Simulation summary

r²SCAN run on cubic Ir7 V1 (Fm-3m, no. 225), neutral vanadium on the Ir site (next to 10 Ir and 2 V), 32-atom cell, Ir-rich growth conditions finished: formation enthalpy = 1.14 eV
PET-MAD-S 1.6 (machine-learned potential) run on triclinic As4 Ga6 In1 P3 (P1, no. 1), neutral missing Ga atom (site 6 of 6), 28-atom cell, μi = μi(pure element) finished: formation enthalpy = 3.97 eV